r²SCAN predicts that tetragonal intermetallic Fe4CoGa [#123] has a ⟨V_Bader⟩(Fe) of 11.6 Å3, a ⟨V_Bader⟩(Co) of 12.2 Å3 and a ⟨V_Bader⟩(Ga) of 12.8 Å3. r²SCAN+rVV10 gives trigonal RbCdAsCl6 [#149] a ⟨V_Bader⟩(Rb) of 28.8 Å3, a ⟨V_Bader⟩(Cd) of 15.8 Å3, a ⟨V_Bader⟩(As) of 14.1 Å3 and a ⟨V_Bader⟩(Cl) of 32.6 Å3. r²SCAN+U gives orthorhombic Cs2LiCoO4 (cesium lithium cobalt oxide) [#70] a ⟨V_Bader⟩(Cs) of 35.3 Å3, a ⟨V_Bader⟩(Li) of 2.8 Å3, a ⟨V_Bader⟩(Co) of 9.1 Å3 and a ⟨V_Bader⟩(O) of 18.6 Å3. r²SCAN gives Sc2Rh3Zn [P-3m1] a ⟨V_Bader⟩(Sc) of 9.6 Å3, a ⟨V_Bader⟩(Rh) of 20.0 Å3 and a ⟨V_Bader⟩(Zn) of 12.6 Å3. r²SCAN gives ZrIrCuSn [F-43m] a ⟨V_Bader⟩(Zr) of 13.2 Å3, a ⟨V_Bader⟩(Ir) of 23.0 Å3, a ⟨V_Bader⟩(Cu) of 13.5 Å3 and a ⟨V_Bader⟩(Sn) of 18.0 Å3. r²SCAN predicts that orthorhombic Fe5As (iron arsenide) [#65] has a ⟨V_Bader⟩(Fe) of 11.5 Å3 and a ⟨V_Bader⟩(As) of 16.2 Å3. r²SCAN predicts that monoclinic Hf5TaC4 (hafnium tantalum carbide) [#12] has a ⟨V_Bader⟩(Hf) of 15.8 Å3, a ⟨V_Bader⟩(Ta) of 11.4 Å3 and a ⟨V_Bader⟩(C) of 13.5 Å3. r²SCAN gives Y2RhIrB2N2 [P-4m2] a ⟨V_Bader⟩(Y) of 13.5 Å3, a ⟨V_Bader⟩(Rh) of 15.5 Å3, a ⟨V_Bader⟩(Ir) of 18.0 Å3, a ⟨V_Bader⟩(B) of 5.2 Å3 and a ⟨V_Bader⟩(N) of 15.7 Å3.